DFT results

formula	symmetry	system	functional	result
strontium digallide (SrGa2)	P6/mmm	-4.5% uniaxial strain along [1-100]	rev-vdW-DF2	density of states within about 0.2 eV of the Fermi energy 0.425 states/eV per atom; average band velocity magnitude at E_F 5.742 10⁵ m/s; σ_uniaxial (tensile > 0) -5.413 GPa
titanium (Ti)	P6/mmm	-0.5% uniaxial strain along [11-20]	DFT (LDA)	density of states within about 0.2 eV of the Fermi energy 1.032 states/eV per atom; average band velocity magnitude at E_F 2.226 10⁵ m/s